First-principles data

Crystal & Case & Method & Remark & Initial-state chemical shift of the Zn 1s binding energy from its mean in the defect-free film [eV] & Initial-state Zn 1s core-level binding energy shift relative to the same atom in the defect-free structure [eV] \\
\hline
amorphous InGaZnO4 (a-InGaZnO4) & Zn atom (bonded to 4 O; to 5 O without the defect; 2.50 Å from the defect) at an O vacancy with one H 4.2 Å away (charge -1; as H on metal; the missing O was bonded to 2 In, 1 Ga and 1 Zn; the metals nearest to the vacant site are In at 1.6 Å, In at 2.0 Å, Zn at 2.2 Å, Ga at 3.3 Å and Ga at 3.4 Å) & r²SCAN & not checked against measurements; a learned potential made the glass; metals trap two of the electrons, and in HSE06 such forms are almost never as stable as charge +1; without the cell's charged background, about 0.2 eV higher per unit of positive charge; with the core hole its sign may differ & 0.06 & 0.21 \\
amorphous oxide with a metal composition of In:Ga:Zn = 2:3:1 & Zn atom (bonded to 5 O; 3.09 Å from the defect) at an O vacancy holding one H (charge -1; as H on metal; the missing O was bonded to 1 In, 2 Ga and 1 Zn; nearest metals Zn at 1.6 Å, Ga at 2.0 Å, Ga at 2.1 Å, In at 2.5 Å and Ga at 2.9 Å) & r²SCAN & not checked against measurements; a learned potential made the glass; it may ionize in a larger cell; metals trap two of the electrons, and in HSE06 such forms are almost never as stable as charge +1; without the cell's charged background, about 0.2 eV higher per unit of positive charge; with the core hole its sign may differ & 0.40 & -0.19 \\
amorphous In-Zn oxide (In:Zn = 1:3) & Zn atom (bonded to 4 O; 2.57 Å from the defect) at an O vacancy (charge 0; the missing O was bonded to 4 Zn; nearest metals Zn at 1.2 Å, Zn at 1.5 Å, Zn at 2.6 Å, Zn at 3.0 Å and Zn at 3.0 Å) & r²SCAN & not checked against measurements; a learned potential made the glass; it may ionize in a larger cell; includes a lasting rearrangement of the glass; with the core hole its sign may differ & 0.34 & 0.62 \\
amorphous gallium-zinc oxide (1:2 Ga:Zn) & Zn atom (bonded to 4 O; 2.37 Å from the defect) at interstitial H (charge +1; as a hydroxyl; nearest metals Zn at 2.4 Å, Ga at 2.4 Å, Zn at 2.5 Å, Zn at 2.7 Å and Ga at 2.9 Å) & r²SCAN & not checked against measurements; a learned potential made the glass; without the cell's charged background, about 0.2 eV higher per unit of positive charge; with the core hole its sign may differ & -0.29 & 0.07 \\